[r2SCAN+D3(BJ)] lithium aluminum gallium oxide (Li3AlGa2O6) in Cm, no. 8, (010) surface plane, 13.8 Å slab: CBM depth below vacuum = 3.89 eV
[r2SCAN+SOC] Ni2InSn in Pmm2: N(E) within ~0.4 eV of E_F = 0.483 states/eV per atom
[LDA] Al2O3 in Pbcn, Mo substituting for Al, 12.5% Mo: calculated occupied-unoccupied gap = 0.906 eV
[r2SCAN+rVV10] BaH4O3 in Pmc21, neutral O interstitial, 32-atom cell, from the pure elements (remark: doubtful: it includes the strain energy of another functional's geometry): E_form = 0.77 eV
[HSE06] TaYN2O(010) in Pmc21, no. 26, 18.4 Å slab: avg. NN distance r_NN = 2.021 Å, film thickness (nucleus to nucleus) = 16.78 Å, smallest interatomic separation = 1.886 Å
[HSE06] In2Ga4P3As3 in P-4m2, neutral H interstitial, 24-atom cell (remark: doubtful): calculated width of the largest electronic gap close to E_F = 0.499 eV
[HSE06] Au4In4Sn3Sb in P1, neutral In vacancy (next to 4 Au, 3 In and 3 Sn), 36-atom cell, from the pure elements (remark: doubtful: it includes the strain energy of another functional's geometry): E_form = 0.55 eV
[PBEsol] Cd3HgTe4 in P3m1, (11-20) surface, 6.9 Å film: calculated band gap E_g = 1.61 eV; vs lab value: Cd0.75Hg0.25Te (alloy, F-43m): optical gap = 1.15 eV (film, electrodeposited as x = 0.72, annealed at 300 C with Hg loss, optical absorption)
[v2-sregTM] Ti-Sn compound Ti3Sn in Pm-3n, no. 223: N(E) within ~0.4 eV of E_F = 1.507 states/eV per atom
[HSE06] Sn4S3SeTe4 in Cm, no. 8, point defect V_{Se} (q = 0), supercell size: 48 atoms: N(E) within ~0.4 eV of E_F = 0.189 states/eV per atom
[r²SCAN] Ag2FeSnS4 in Fmm2, Ge substituting for Sn, 1 in 4: total magnetic moment per cell = 0.000 Bohr magnetons, largest on-site spin moment = 3.287 Bohr magnetons
[PBEsol] Nb3TiC2P2 in P3m1, no. 156: second-order elastic constant C33 = 406.9 GPa, second-order elastic constant C44 = 210.0 GPa, ν (Hill average) = 0.229, polycrystalline P-wave velocity = 8.156 km s⁻¹, isotropic aggregate V_S = 4.836 km s⁻¹, elastic Debye temperature θ_D = 677.5 K